## B1 CaPo, electrons
r2SCAN + spin-orbit coupling results
remark: The undoped crystal's own electrons and holes change the coefficient by 10 μV/K or more up to 10¹⁸ per cm³ at 900 K, and the second set's often at heavier doping and lower temperature too. Those values hang on the gap, and on giving electrons and holes the same relaxation time. r2SCAN usually makes a gap too narrow. HSE06 gives these bands a gap of 1.21 eV
(S²σ/τ)_max at T = 300 K: 11 ×10¹⁰ W/(m K² s)
(S²σ/τ)_max at T = 600 K: 29 ×10¹⁰ W/(m K² s)
(S²σ/τ)_max at T = 900 K: 51 ×10¹⁰ W/(m K² s)